First-principles data

formula  symmetry  functional  remark  result
K2GaNpCl6  #146  r2SCAN+rVV10  -  m*_DOS (electrons) 21 m_e; 300 K effective density of conduction-band states N_C 2.5e+21 cm^-3; energy distance to the next-lowest conduction band with the same spin orientation 0.09 eV; separation between the spin-up and spin-down conduction band minima 0.77 eV; effective mass (holes) 21 m_e; hole density-of-states effective mass 5.8 m_e
Bi25O35(AsO4)  P1  r²SCAN  -  average Bi Bader charge 1.82 e; average As Bader charge 2.75 e; average O Bader charge -1.24 e
Ti2ON2  #1  r²SCAN  -  electron band mass 1.00 m_e
BaCu2GeSe4  #23  r2SCAN+rVV10  -  5p-projected electron count per Ba site in the occupied bands 6.0; centroid of the occupied Ba 5p PDOS (E_VBM = 0) -13.58 eV; 3d-projected electron count per Cu site in the occupied bands 9.8; centroid of the occupied Cu 3d PDOS (E_VBM = 0) -2.20 eV; 4s-projected electron count per Ge site in the occupied bands 1.3; centroid of the occupied Ge 4s PDOS (E_VBM = 0) -10.51 eV
BaCaAu2In  #119  r²SCAN  -  Im ε_inter at ħω = 3 eV 6.8; Im ε_inter at ħω = 5 eV 5.1
RbUPuO6  #12  r²SCAN  -  b-axis hole mass m_h,b 3.5 m_e; hole eff. mass (6° from a) 5.7 m_e; hole eff. mass (6° from ab-plane normal) 14 m_e
Ba3ScPu2O9  P3m1  r2SCAN+U  -  computed band gap 1.3 eV
CeHf3O8  #1  r2SCAN shifted to the HSE06 gap  -  refractive index in the long-wavelength limit 2.17; high-frequency dielectric constant 4.72; n at 589 nm 2.23; long-wavelength Δn 0.046; optical anisotropy Δn (589 nm) 0.051; V_d 24
Na3Bi3US8  #166  r2SCAN+rVV10 shifted to the HSE06 gap  -  computed absorption threshold measured from the band-gap energy 0.67 eV; absorption threshold for vertical transitions at α = 10 μm⁻¹ 4.12 eV; direct-transition absorption coefficient α(589 nm) 0.00 per μm; η_max of an ideal 0.5 μm thick solar cell (direct transitions only) 6.1 %
Y3Co13B2  #191  r²SCAN  -  maximum ρλ over the transport axes 23.7 ×10⁻¹⁶ Ω m²; degree of spin polarization of the current 49 %
Ti4InC2Bi  P-6m2  r²SCAN  metallic, and in good metals electrons carry most of the heat  Pugh's ratio B/G 1.58; longitudinal wave velocity 5.75 km s⁻¹; shear-wave speed c_s 3.36 km s⁻¹; average sound speed v_avg 3.73 km s⁻¹; θ_Debye 446 K; minimum lattice thermal conductivity κ_min 1.1 W/m·K
SrCu2Sb2  #139  r²SCAN  -  intraband plasma frequency 3.32 eV; root-mean-square Fermi velocity 5.37 ×10⁵ m/s; resistivity–mean free path product (ρλ) 26.0 ×10⁻¹⁶ Ω m²; lowest plasma frequency ω_p 3.11 eV; highest plasma frequency ω_p in any direction 3.42 eV; resistivity scaling figure of merit ρλ for the best axis 25.1 ×10⁻¹⁶ Ω m²
zinc metastannate (ZnSnO3)  #62  r²SCAN  -  atomic volume 11 Å³/atom
Na2BaMnI6  #146  HSE  -  computed lowest direct bandgap 4.42 eV; computed band-gap energy (incl. SOC) 4.12 eV
YCuGa2  #63  r²SCAN  -  bulk elastic modulus 95 GPa
YHfCo2Zn  #44  r²SCAN  -  ΔE_f -0.2 eV/atom
Ca2AuZn2P3  #194  r²SCAN  -  intraband plasma frequency 0.98 eV; root-mean-square Fermi velocity 3.32 ×10⁵ m/s; resistivity–mean free path product (ρλ) 200 ×10⁻¹⁶ Ω m²; lowest plasma frequency ω_p 0.16 eV; highest plasma frequency ω_p in any direction 1.19 eV; resistivity scaling figure of merit ρλ for the best axis 136 ×10⁻¹⁶ Ω m²
ErAgPb  #189  r²SCAN  -  average atomic basin volume of erbium from Bader analysis 18.3 Å^3; average atomic basin volume of silver from Bader analysis 22.7 Å^3; average atomic basin volume of lead from Bader analysis 31.0 Å^3
Cs2Ru(NO)Cl5·2H2O  #14  HSE  -  computed band gap 3.5 eV
Ta2WMo2Si3  #72  r²SCAN  -  intraband plasma frequency 2.81 eV; root-mean-square Fermi velocity 3.30 ×10⁵ m/s; resistivity–mean free path product (ρλ) 21.7 ×10⁻¹⁶ Ω m²; lowest plasma frequency ω_p 2.33 eV; highest plasma frequency ω_p in any direction 3.23 eV; resistivity scaling figure of merit ρλ for the best axis 16.4 ×10⁻¹⁶ Ω m²
HfTiFe4  F-43m  r²SCAN  -  computed band gap 0.0 eV
Ba2Pd3As5  #72  r²SCAN  -  atomic volume 22 Å³/atom
ScRh5  #65  r²SCAN  -  volume-specific absorption cross-section σ_abs/V of a small sphere in H₂O (400–700 nm) 9.8 μm²/μm³; volume-specific absorption cross-section σ_abs/V of a small sphere in H₂O (700–1350 nm) 2.5 μm²/μm³
potassium tetrabromomercurate (K2HgBr4)  #55  r2SCAN+rVV10  -  electric field gradient V_zz at K 0.77 ×10²¹ V/m²; quadrupole asymmetry parameter for potassium 0.96; K quadrupolar coupling constant C_Q (absolute value) 1.12 MHz; K NQR frequency ν_NQR (highest line) 0.642 MHz